DFT results

With r²SCAN, we obtain for tetragonal Ti3NbGa2 (P4/mmm, no. 123) a net magnetization of 0.13 μB/atom.